r2SCAN+rVV10 gives amorphous Ge12Te88 (remark: a learned potential made the glass; the Young's modulus and mean coordination missed their lab checks) a mean bond length of 2.761 Å.